Simulation summary

Calculations on the (110) surface of thortveitite-type Mg2As2O7 in C2/m (10.3 Å film) with HSE06@PBE yield an electron affinity of 3.99 eV.
Calculations on a neutral Pb monovacancy (site 1 of 4) in SnPb₄S₃Te₂ in Cm, monoclinic (supercell of 30 atoms) with LDA yield a theoretical widest gap near the Fermi level of 0.375 eV and a theoretical gap between filled and empty levels of 0.000 eV.
With PBEsol, we obtain for FeNiB₂(010) in Pmn2₁, orthorhombic (film thickness 10.2 Å) (remark: doubtful) a surface energy of 2.82 J/m2.
Calculations on SnSi₅(010) in Imm2, orthorhombic (5.9 Å slab, dangling bonds saturated with H) with WC yield an ionization energy of 4.27 eV.